Calculated properties

With r2SCAN, we obtain for BeBaRb2I6 in Cmc2_1 a D_calc of 3.78 g/cc, a formation energy with respect to competing phases of 34 meV/atom and a cohesive energy of 2.99 eV atom⁻¹.
With rev-vdW-DF2, we obtain for Bi2PoTe2 in R-3m a heat of formation of -0.17 eV atom⁻¹.
Calculations on ZnTiWO6 in R3 (wavelength: 1064) with crystal optics for second-harmonic generation (r2SCAN's bands, shifted to HSE06's gap) yield a SHG walk-off angle (best PM direction, 1064 nm fundamental) of 3.1 deg, an optical anisotropy Δn (1064 nm) of 0.120 and a shortest phase-matched second-harmonic wavelength of 438 nm.
Calculations on IrSBr in Pmmn with r2SCAN+rVV10 yield a low-frequency dielectric constant of 18.9.